Simulation summary

## clean (100)-oriented TiN surface, reaction [CH3O]* + Mo(cht)(CO)3 → [CH3O]Mo(cht)(CO)2* + CO (Mo(cht)(CO)3 = tricarbonyl(cycloheptatriene)molybdenum) at a full inhibitor layer of trimethoxy(propyl)silane (bound by Si(nPr)(OMe)3 → SiC5H13O2* + CH3O*; 1.7 per nm²), less one molecule per cell,, in-plane cell area 1.78 nm²
rev-vdW-DF2//r2SCAN+rVV10 results
remark: not checked against measurements; a spectator ligand has slipped on or left its metal
final-state energy with products adsorbed, relative to reactants at infinite separation: -0.42 eV

## bare ruthenium(0001), reaction C6H18NSi2* + H2 → SiMe3(NHSiMe3) + H* at a full inhibitor layer of hexamethyldisilazane (bound by SiMe3(NHSiMe3) → Si2C6H18N* + ½ H2; 1.9 per nm²), at a gas pressure of 10 Pa, in a 1.57 nm² simulation cell
transition-state theory on r2SCAN+rVV10 results
remark: this method missed its lab check on layers' densities and losses; a barrierless path may exist; a higher saddle may lie on the way
base-10 logarithm of the reverse rate coefficient in s⁻¹ at 250 °C: 7.6
log10 of the reaction probability per impingement at T = 250 °C: -3.3

## aminated (001) facet of monoclinic HfO2 with bridge sites occupied by NH2 at 3.8 groups/nm² and OH at 3.8 groups/nm², reaction N-H* + Ru(tmm)(CO)3 → N-Ru(CO)3(tmm·H)* (Ru(tmm)(CO)3 = tricarbonyl(trimethylenemethane)ruthenium), in-plane cell area 1.06 nm²
rev-vdW-DF2//r2SCAN+rVV10 results
remark: r2SCAN+rVV10 missed its lab check on barriers; a lower, reacted state exists; the slab has a lower form
activation barrier from the adsorbed state: 1.59 eV

## bare Cu(111), reaction [C8H17O3P]H* + HfCl4 → [C8H17O3P]HfCl3* + HCl at a full inhibitor layer of octylphosphonic acid (bound by OctPO3H2 → PC8H18O3* + ½ H2; 5.4 per nm²), less one molecule per cell,, 1.48 nm² cell
r2SCAN+rVV10 results
remark: not checked against measurements; the reference layer relaxed to a lower form; the top may be a constrained point on the way into the layer
transition-state energy relative to the separated reactants: 0.70 eV

## a-SiO2 (4.1 OH/nm²), dicarbonyl(cyclopentadienyl)(ethyl)ruthenium adsorbed on a full inhibitor layer of acetic acid (bound by AcOH + OH* → C2H3O2* + H2O; 3.4 per nm²), in-plane cell area 1.45 nm²
ωB97M-V//r2SCAN+rVV10 results
remark: not checked against measurements; one patch of a glass that a learned potential made; the slab has a lower form
adsorption energy for molecular (undissociated) adsorption, negative if favourable: -0.79 eV

## bare tungsten(110), reaction SiH3(NSi2H6) → SiH3* + NSi2H6* at a full inhibitor layer of butanethiol (bound by BuSH → C4H9S* + ½ H2; 6.1 per nm²), less one molecule per cell,, in-plane cell area 1.48 nm²
optB88-vdW//r2SCAN+rVV10 results
remark: not checked against measurements; other bonds change too; the inhibitors move aside, over an unknown barrier; the reference layer relaxed to a lower form; the top may be a constrained point on the way into the layer
transition-state energy relative to the separated reactants: 0.21 eV
inhibitor-induced shift in transition-state energy (inhibited minus uninhibited surface, each at its best site): 5.06 eV